Calculated properties

At the DFT (r2SCAN) level, hexagonal LaHg3 [P63/mmc, no. 194] shows a volume of 26 Å³/atom. At the DFT (r2SCAN) level, trigonal LaSnSbO6 [P312, no. 149] shows a bulk modulus of 140 GPa. According to r2SCAN+D4, trigonal TiTeS [P3m1, no. 156] has a width of the hyperbolic range of photon energy of 0.00 eV, a chroma C* of 9, a lightness L* of 69, a redness a* of -8, a yellowness b* of 4 and a least plasma energy over polarisations of 0.50 eV. According to BSE on r2SCAN, Tl2Ti2O5 [C2/m] has a linear dichroism of the O K edge of 3.23 Mb and a depth of the O K edge's first peak under the conduction band by the Bethe-Salpeter equation of 0.6 eV. At the DFT (r2SCAN) level, tetragonal NpBi3 [I4/mmm, no. 139] shows a chroma C* of 4, a lightness L* of 81, a redness a* of 4, a yellowness b* of 1, a least plasma energy over polarisations of 4.15 eV and a ratio of the second-greatest to the greatest of the three principal plasma energies of 0.87. At the DFT (r2SCAN) level, cubic Ni2MnGa [Fm-3m, no. 225] shows a theoretical band gap of 0.0 eV. In experiments on Ni2MnGa (phase not stated), the band gap is 0 eV (metallic, no gap). According to G0W0 with spin-orbit coupling, monoclinic Rb2ZrTe3 [P21/c, no. 14] has a theoretical band gap of 0.9 eV. According to DFT (r2SCAN), MoPt2-type VPt2 [Immm, no. 71] has a largest atomic moment of 1.10 μB, a magnetisation of 0.00 T, a size of the spin polarisation at Fermi level of 0.00 % and a lead of parallel spins over the best other order of -49 meV per magnetic atom.